formula & symmetry & case & functional & calculated band-gap energy [eV] & experiment \\
\hline
InGaO3 & R3c, #161 & -0.8% equibiaxial strain in (11-20) & GGA-PBEsol & 1.7 & unstrained InGaO3 (β-Ga2O3 type, C2/m): band gap 3.3 eV (approximate) \\